DFT results

crystal	case	theory	remark	result
a-InGaZnO4	O atom (neighbours Ga at 1.90 Å (which has 4 O), In at 2.12 Å (5 O), In at 2.30 Å (5 O), In at 2.59 Å (6 O); 3.93 Å from the defect) at an O vacancy (charge +2; the missing O was bonded to 1 In, 1 Ga and 1 Zn; nearest metals In at 2.2 Å, Ga at 2.4 Å, Zn at 2.7 Å, Zn at 2.8 Å and In at 3.2 Å)	r²SCAN	such values missed their lab check; a learned potential made the glass; the sign means little, as η is near 1	C_Q(¹⁷O) 3.57 MHz; asymmetry ηQ of the quadrupole coupling tensor 0.86
bcc Mo Σ13(431)[-111] symmetric tilt GB with P solute	dopant on Mo site, 0.99 dopant atoms/nm²	r2SCAN + Landauer transport	this method missed its lab check on pure metals' clean boundaries; may not be converged	solute-induced increase in specific grain boundary resistance 0.081 fΩ m²; specific resistance 0.892 fΩ m²; 1 − T̄ (T̄ = mean electron transmission probability) 51.4 %; G/A (Landauer) 0.5765 ×10¹⁵ S/m²
a-In–Ga–Zn–O with cation ratio In:Ga:Zn = 1:1:2	O atom (bonded to 1 Ga and 2 Zn; 2.71 Å from the defect) at an O vacancy holding one H (charge -1; as H on metal; the missing O was bonded to 1 In, 1 Ga and 2 Zn; nearest metals In at 1.7 Å, In at 2.1 Å, Zn at 2.2 Å, Ga at 2.7 Å and Zn at 3.2 Å)	r²SCAN	such values missed their lab check; a learned potential made the glass; metals trap two of the electrons, and in HSE06 such forms are almost never as stable as charge +1; includes a lasting rearrangement of the glass	C_Q(¹⁷O) 5.33 MHz; asymmetry ηQ of the quadrupole coupling tensor 0.41
wurtzite-phase Al0.67Sc0.33N(0001) layer between two aluminum (111) contacts held at the same potential	8 cation planes thick, ordered alloy with zigzag chains of the rarer cation, fcc Al strained to fit the film, abrupt single-domain model, with 1/3 O added for each outermost cation at its top interface, polarized toward the top interface	TASK on r2SCAN+rVV10 geometries	the same calculation in HSE06 missed its lab check; an electrode reconstructed	n-type SBH (polarization away from the interface) 1.23 eV; φBn at the interface where P points from the film into the electrode 1.07 eV; Schottky barrier for holes ΦBp (P away from the contact) 2.71 eV; hole injection barrier at the electrode to which the polarization points 2.86 eV
dissociation of adsorbed CH3NCH2 into adsorbed CH3NCH and an adsorbed H atom on Si-terminated IrSi(011) (axes b < a < c)	-	optB88-vdW//rev-vdW-DF2	not checked against measurements	ΔE_rxn (species adsorbed separately) -0.22 eV
B in place of one Ti atom 2.2 Å below the TiN(100) surface	B moves off-site on relaxation	BEEF-vdW on rescaled rev-vdW-DF2 geometries	the same calculation in rev-vdW-DF2 missed its lab check on pure metals; run without spin, though it may be magnetic; reference state: run without spin, though it may be magnetic	ΔE_seg (this site minus the equivalent site at 4.2 Å depth) 0.07 eV
hydroxylated (010) surface of β-Ga2O3 with terminal and bridging OH densities of 5.8 and 5.8 nm⁻² respectively	band of the O-H stretch of weakly hydrogen-bonded OH bonded to Ga (2 modes per cell), lateral cell size 1.4 nm²	rev-vdW-DF2	-	average length of the stretching bonds 0.977 Å
the second intermediate in the aqueous cleavage of the Si-N bond of Si(OH)3-NHSiF3 (a cluster model of silicon nitride) by OH⁻	3 further explicit waters, etchant at 1 mol/L, associative path; at this point: adduct	B3LYP-D4/C-PCM	-	length of the Si–N bond to the leaving group 2.073 Å